Calculated properties

Calculations on Ir_ad on fcc Ir(331) (in a larger cell of 180 sites, ideal cut) with r²SCAN (remark: this method missed its lab check; may include the magnetism of the slab's underside; uses lower magnetic states in which it wasn't relaxed) yield a migration barrier (along [-110]) of 1.07 eV and a migration barrier (across [-110]) of 1.52 eV.
Calculations on a single Cu atom adsorbed on a pseudomorphic Rh bilayer on Ru(0001) with transition-state theory on RPBE with PBEsol's prefactor (remark: not checked against measurements; the program warned about an electronic state; the added element's arrangement is assumed) yield a rate per path of hopping in the easiest direction (25 °C) of 4.3e+10 s⁻¹ and a rate per path of hopping in the easiest direction (100 °C) of 9.4e+10 s⁻¹.
With r2SCAN+rVV10, we obtain for the reaction O-AlMe2* + H2O → O-AlMe(OH)* + CH4 (co-reactant's ligand exchange; following O-H* + AlMe3 → O-AlMe2* + CH4; the grafted Al is bonded to one O and one OH of the surface) on SiO2(101) surface (α-cristobalite) bearing 4.9 OH/nm² as single silanols (1.63 nm² cell) a Al-O distance at the transition state (a bond that the reaction forms) of 1.82 Å, a H-O distance at the transition state (a bond that the reaction forms) of 1.37 Å, a H-C distance at the transition state (a bond that the reaction forms) of 1.37 Å, a O-H distance at the transition state (a bond that the reaction breaks, shorter of two) of 1.07 Å, a O-H distance at the transition state (a bond that the reaction breaks, longer of two) of 1.28 Å and a Al-C distance at the transition state (a bond that the reaction breaks) of 2.11 Å.
Calculations on the antipolar Pbca phase of Hf0.5Zr0.5O2 with 6.25% of the cations replaced by Y, another 6.25% by Sc and 3.12% of the O atoms removed for charge compensation (stress-free, one quasi-random Hf14Zr14Y2Sc2O62 cell) with r2SCAN+rVV10 yield an effective coordination number of Sc of 6.3, a mean bond length of Sc of 2.139 Å, an effective coordination number of O of 3.4 and a mean bond length of O of 2.139 Å.
With LC-ωPBE-D3(BJ)/SMD//B3LYP-D4, we obtain for the oxidation of the Ge–Si bond in SiGe (modeled as a GeH2(SiH3)-SiH3 cluster) by H2O2 together with F⁻ in aqueous solution (3 further explicit waters, etchant at 1 mol/L, its parts already together, multistep oxidation) (remark: this method missed its lab check; no saddle was found, so a constrained structure stands in for it) a Gibbs energy of the third transition state relative to the separated reactants (Si-O forms, 25 °C) of 80.9 kJ/mol.
With harmonic transition-state theory on RPBE//rev-vdW-DF2, we obtain for the elementary step SiCl2F* → SiCl2* + F* on the Si-terminated (011) surface of MnP-type RhSi (axes b < a < c) a log10 of the forward rate constant in s⁻¹ (200 °C) of 9.9, a log10 of the forward rate constant in s⁻¹ (300 °C) of 10.4, a log10 of the forward rate constant in s⁻¹ (400 °C) of 10.7 and a log10 of the backward rate constant in s⁻¹ (300 °C, per site at unit coverages) of 4.8.
Calculations on a free-standing 0.44 nm diameter [111] nanowire of cubic zirconium mononitride (space group Fm-3m) (10 atoms per repeat, as Zr5N5) with RPBE on rescaled r2SCAN geometries yield a largest atomic magnetic moment of 0.15 μB, a lowest atomic magnetic moment (negative if opposed to the largest) of -0.03 μB and a net sum of the atomic magnetic moments (per 10-atom cell) of 0.51 μB.
Calculations on the reaction Si3H8(g) → Si2H5* + SiH3* (dissociative adsorption; Si2H5 goes to the Ge atom and SiH3 to the Si atom) at the two atoms of one dimer (bare Si and bare Ge) on otherwise H-saturated Si(001)(2×1) (2.36 nm² cell) with transition-state theory on ωB97M-V//r2SCAN+rVV10 (remark: r2SCAN+rVV10 missed its lab check on barriers) yield a log10 of the rate of crossing the barrier in s⁻¹ (from the gas at 1 Torr, per free site, 400 °C) of 2.6, a log10 of the rate of crossing the barrier in s⁻¹ (from the gas at 1 Torr, per free site, 600 °C) of 2.1, a log10 of the rate of crossing the barrier in s⁻¹ (from the gas at 1 Torr, per free site, 800 °C) of 1.8, a log10 of the rate of crossing the barrier in s⁻¹ (from the gas at 1 Torr, per free site, 1000 °C) of 1.7, a log10 of the rate constant of crossing the barrier in s⁻¹ (from the adsorbed state, 400 °C) of 9.5 and a log10 of the rate constant of crossing the barrier in s⁻¹ (from the adsorbed state, 600 °C) of 10.2.
With PBEsol, we obtain for C migration by the interstitial mechanism in anatase TiO2 (space group I41/amd) (path: the lowest for long-range travel, charge +4) (remark: not checked against measurements) a lowest principal value of the saddle's elastic dipole less the ground state's orientation average (positive if it expands the crystal) of 0.5 eV, a middle principal value of the saddle's elastic dipole less the ground state's orientation average (positive if it expands the crystal) of 2.8 eV and a highest principal value of the saddle's elastic dipole less the ground state's orientation average (positive if it expands the crystal) of 4.4 eV.
Calculations on Ca on Al's site in wurtzite AlN (space group P63mc) (charge -1, no free-carrier scattering, averaged over directions) with HSE06 (partly with r2SCAN force constants) + T-matrix and Boltzmann transport (remark: the same calculation in r2SCAN missed its lab check on dopants that give free carriers; the defect's scattering is probably a little low) yield a threshold defect concentration (lowering the lattice thermal conductivity at 300 K by 10%) of 4.6e+18 cm⁻³ and a threshold defect concentration (lowering the lattice thermal conductivity at 300 K by 50%) of 8.5e+19 cm⁻³.
With HSE06 on r2SCAN geometries, we obtain for an O atom (bonded to 1 In, 1 Ga and 1 Zn at 1.88 to 2.07 Å) in melt-quenched amorphous InGaZnO4 (quench rate 270 K/ps) (defect-free, quenched sample 2) (remark: such values missed their lab check; a learned potential made the glass) a quadrupole coupling C_Q of ¹⁷O of 4.50 MHz.
With scalar-relativistic LDA, we obtain for a free pair of neutral phosphorus and xenon atoms (lowest electronic state found, relative to the separate atoms) (remark: not checked against measurements) an interaction energy (2 Å apart) of 2.971 eV, an interaction energy (2.2 Å apart) of 1.372 eV, an interaction energy (2.4 Å apart) of 0.821 eV, an interaction energy (2.6 Å apart) of 0.716 eV, an interaction energy (2.8 Å apart) of 0.288 eV and an interaction energy (3 Å apart) of 0.070 eV.
Calculations on the band of the N-H stretch of weakly hydrogen-bonded NH bonded to two Si (one mode per cell) at the reacting site before the step N-HfCl3* + NH3 → N-HfCl2(NH2)* + HCl (earlier: HfCl4 binds at N-H and loses Cl as HCl) on (0001) surface of β-Si3N4 bearing 6.0 NH2 and 6.0 NH per square nanometer (1.5 nm² cell) with PBEsol (remark: such values missed their lab check in r2SCAN+rVV10) yield a harmonic wavenumber of 3158 cm-1.
With r2SCAN-D4//ωB97X-D3(BJ), we obtain for the MnI2 + I⁺ + 2e⁻ channel in the electron ionization of gas-phase MnI3 (remark: not checked against measurements; includes a large, rough spin-orbit shift) a thermochemical threshold energy at 0 K of 11.39 eV.
Calculations on the reaction SiH2(g) + H* → SiH3* (insertion in a surface bond) at a surface Si atom on H-terminated Si(001)-(2×1) with one subsurface C atom directly below the reaction site (2.36 nm² cell) with rev-vdW-DF2//r2SCAN+rVV10 (remark: not checked against measurements; a structure isn't fully relaxed) yield a reaction energy (from the separated reactants to the product) of -2.70 eV.
Calculations on Si-terminated fluorite NiSi2(111) roughened by a compact island of about half a monolayer of its own atoms (cut with its top layer 0.78 Å above the next (Ni) layer, 151 Å² surface cell) with r²SCAN (remark: not checked against measurements) yield a fraction of reflected electrons that keep their in-plane wavevector of 0.61 and a fraction of electrons reflected into another band of 0.33.